WC gives Ni2PdAl [P4/mmm, tetragonal] (remark: doubtful: it includes the strain energy of another functional's geometry) an E_f of -0.47 eV per atom.

AM05 gives ordered In0.8Ga0.2As [I-4, tetragonal] (remark: doubtful: it includes the strain energy of another functional's geometry) an E_f of -0.23 eV per atom.

LDA gives Pt3Ag5 [R-3m, rhombohedral] an E_f of -0.03 eV per atom.

RPA@r2SCAN predicts that MgTiN2 [R-3m] has an E_f of -1.44 eV per atom.

GGA-PBEsol gives HgBi2O4 [C2/m, monoclinic] an E_f of -0.96 eV per atom.

GGA-PBEsol gives Pb2HfTiO6 [Fm-3m, cubic] an E_f of -2.52 eV per atom.

SCAN+rVV10 gives PbHg2Zn3Se6 [Pmm2, orthorhombic] (remark: doubtful: it includes the strain energy of another functional's geometry) an E_f of -0.45 eV per atom.

GGA-PBEsol gives Mn2Pt3Ni5 [P4/mmm, tetragonal] an E_f of -0.03 eV per atom.

MACE-MPA-0 (machine-learned potential) predicts that In4Si3GeO14 [R-3m, rhombohedral] has an E_f of -2.16 eV per atom.

mBEEF predicts that Pb3GeSe4 [R-3m, rhombohedral] (remark: doubtful: it includes the strain energy of another functional's geometry) has an E_f of -0.39 eV per atom.

r²SCAN predicts that TaAg5 [P4/mmm] has an E_f of 0.15 eV per atom.

BEEF-vdW predicts that U2Fe3Ge [P6_3/mmc, hexagonal] (remark: doubtful: it includes the strain energy of another functional's geometry) has an E_f of -0.21 eV per atom.

LDA gives Sn2GeCdSe4 [Pm, monoclinic] (remark: doubtful: it includes the strain energy of another functional's geometry) an E_f of -0.35 eV per atom.

rMS-RPBEl gives Ca2CdAuZn4 [Pm, monoclinic] (remark: doubtful: it includes the strain energy of another functional's geometry) an E_f of -0.32 eV per atom.

HSE predicts that Cd3Pb2Se4Te [R3m, rhombohedral] has an E_f of -0.57 eV per atom.

LDA predicts that ordered TiSi0.75Ge0.25 [P2/m, monoclinic] (remark: doubtful: it includes the strain energy of another functional's geometry) has an E_f of -0.58 eV per atom.

HSE gives FePd2Rh [I-4m2, tetragonal] (remark: doubtful: it includes the strain energy of another functional's geometry) an E_f of -0.22 eV per atom.

RPA@r2SCAN predicts that K2LiAlH6 [Fm-3m] has an E_f of -0.37 eV per atom.

HSE gives MgZrPd2 [Fm-3m, cubic] an E_f of -0.81 eV per atom.

LDA predicts that C4H6N2Se3 [P21/c] (remark: doubtful: it includes the strain energy of another functional's geometry) has an E_f of 0.07 eV per atom.

r2SCAN+rVV10 predicts that WMo2Se2Te4 [P-6m2, hexagonal] has an E_f of -0.36 eV per atom.

HSE06+D3(BJ) predicts that C6HI2N3O6 [C2, monoclinic] (remark: doubtful: it includes the strain energy of another functional's geometry) has an E_f of 0.04 eV per atom.

HSE predicts that Sr2CoTaO6 [Fm-3m, cubic] (remark: doubtful: it includes the strain energy of another functional's geometry) has an E_f of -2.72 eV per atom.

r²SCAN predicts that ordered Si0.75Ge0.25C [Cm, monoclinic] (Cm order with 42% unlike pairs) has an E_f of -0.18 eV per atom.